crystal & space group & functional & result & experimental value \\
\hline
face-centered cubic Al & - & GGA-PBEsol & a-axis length 4.019 Å; mass per unit volume 2.761 g/cm^3; average nearest-neighbor distance 2.842 Å & a = 4.05 Å (fcc, 298 K, X-ray diffraction), density = 2.7 g/cm³ (cast) \\
monoclinic C$_2$Hf$_3$N$_3$Zr$_2$ & Cm, No. 8 & PET-OMAD-S (machine-learned potential) & formation energy -1.63 eV/atom & - \\